DFT results

crystal  symmetry  method  density of electronic states g(E) within roughly 0.2 eV on either side of the Fermi level [states/eV per atom]
monoclinic TaHfSe4  P2/m, monoclinic  optB88-vdW  0.363